Simulation summary

When substitutional Ag on the Cu site at the 1/2⟨110⟩ edge dislocation in Cu [Fm-3m] (Burgers vector 1/2⟨110⟩, line along ⟨112⟩, glide plane (111), one defect per 8.7 Å of line) is calculated with DFT (PBEsol), the Ag nearest-neighbour distance in bulk is 2.58 angstrom and the Lowdin charge of Ag, bulk is 0.21 e.